Calculations on an In atom (bonded to 5 O at 2.11 to 2.25 Å) in low-density a-InGaZnO₄ (ρ = 5.24 g/cm³) (pristine structure from quench run 2) with LAK on r2SCAN geometries (remark: such values missed their lab check, which had only other elements; a learned potential made the glass; the sign means little, as η is near 1) yield a QCC C_Q for In-115 of 231 MHz.